Simulation summary

At the GGA-PBEsol level, Cd at the Zn position in BaLa$_{2}$ZnO$_{5}$ (space group I4/mcm) (1 in 4) shows a ΔE$_{sub}$ of 1.60 eV.
At the HSE level, a (10-10) film of AgTl$_{2}$VCl$_{6}$ (about 12 Å thick (on the ordered crystal's own axes), with F for the outermost Cl) shows a magnetic moment per atom of 0.20 Bohr magnetons per atom.
At the BEEF-vdW level, La$_{10}$Sn$_{4}$O$_{3}$ (space group I4/mmm) shows a density of electronic states g(E) within roughly 0.4 eV on either side of the Fermi level of 0.978 states/eV per atom.
According to r2SCAN+rVV10, Ca$_{2}$Sc$_{2}$AlZn$_{7}$ (space group Cmm2) (close pair) (remark: doubtful: the average over energy may be far from the value at the Fermi level itself, and can even change the other way) has a density of electronic states g(E) within roughly 0.4 eV on either side of the Fermi level of 0.479 states/eV per atom.
According to SCAN, Hf substituting for Sc (site 2 of 2) in Sc2TiVO6 (space group R3) (25% Hf) (remark: not the ground state) has a net spin magnetic moment per cell of 7 μB and a max. atomic spin moment m$_{s}$ of 2.439 μB.
At the r²SCAN level, Ir$_{7}$Rh$_{3}$ (space group P$\bar{1}$) shows a density of electronic states g(E) within roughly 0.4 eV on either side of the Fermi level of 1.032 states/eV per atom.
According to r²SCAN, a (001) slab of MnFeB$_{3}$ (space group Cmcm) (10.3 Å film) has a density of electronic states g(E) within roughly 0.2 eV on either side of the Fermi level of 0.341 states/eV per atom, a spin polarization near the Fermi level of -27.42 % and a max. atomic spin moment m$_{s}$ of 2.965 μB.
According to r²SCAN, a (010) film of VMo2 (about 11 Å thick ({110} on the underlying cubic axes), with Cr for the outermost V) has a work function Φ of 4.55 eV.
According to r²SCAN, a (100) slab of Fe$_{2}$PdNi (space group I4/mmm) (9.0 Å film) has a surface energy σ of 2.22 J/m^2.
At the mBEEF level, V2CAs2 (space group R-3m) (remark: doubtful: it includes the strain energy of another functional's geometry) shows a ΔH$_{f}$ of -0.42 eV per atom.
At the optPBE-vdW level, FeCo$_{3}$Ni$_{12}$ (space group P4/mmm) (remark: doubtful: it includes the strain energy of another functional's geometry) shows a ΔH$_{f}$ of 0.00 eV per atom.
According to HSE, the (110) surface of SrMg2CrN4 (space group Pmn21) (8.8 Å film) has an electron affinity χ of 0.95 eV.
According to r2SCAN+D4, a (11$\bar{2}$0) slab of BaTlAs (space group P3m1) (9.2 Å film) has a theoretical band gap of 0.90 eV.
According to r²SCAN, a (101) slab of NiAuIn$_{4}$ (space group P4/mmm) (7.3 Å film) has a work function Φ of 4.20 eV.
At the GGA-PBEsol level, a neutral Sr vacancy in SrTeO$_{4}$ (space group I4$_{1}$/a) (24-atom cell, from the pure elements) shows an energy of formation of 11.05 eV.
According to r2SCAN+rVV10, the (11-20) surface of HfPdNiAl (space group P-3m1) (10.4 Å film) has a surface energy σ of 2.29 J/m^2.
According to GGA-PBEsol, a neutral Ra vacancy in RaB$_{2}$SnO$_{6}$ (space group R$\bar{3}$) (40-atom cell, from the pure elements) (remark: doubtful: the cell's symmetry or starting geometry may have kept it from a lower structure) has an energy of formation of 10.27 eV.
According to HSE, the (110) surface of FePt5Zn4 (space group P4/mmm) (6.0 Å film) has a max. atomic spin moment m$_{s}$ of 3.561 μB.
According to r²SCAN, Mg at the Na position in monoclinic NaOH (1 in 8) has a ΔE$_{sub}$ of -0.36 eV.
According to HISS, a (110) slab of AgCuAu$_{2}$Sn$_{2}$ (space group Cmme) (8.0 Å film) has a density of electronic states g(E) within roughly 0.2 eV on either side of the Fermi level of 0.319 states/eV per atom.
At the HSEsol level, a (11$\bar{2}$0) slab of La$_{2}$AuZnSi$_{2}$ (space group P$\bar{6}$m2) (4.3 Å film) shows a theoretical band gap of 0.00 eV.
According to GGA-PBEsol, a (100) slab of W$_{2}$RuPt (space group I4/mmm) (3.9 Å film) has a density of electronic states g(E) within roughly 0.2 eV on either side of the Fermi level of 0.835 states/eV per atom.
According to WC, neutral interstitial H in Pb$_{4}$SnS$_{4}$Se (space group C2/m) (30-atom cell, from the pure elements) (remark: doubtful: it includes the strain energy of another functional's geometry) has an energy of formation of 1.11 eV.
At the optB88-vdW level, the (110) surface of Mn2Au3Al (space group P4mm) (7.1 Å film) shows a density of electronic states g(E) within roughly 0.2 eV on either side of the Fermi level of 0.431 states/eV per atom and a max. atomic spin moment m$_{s}$ of 4.206 μB.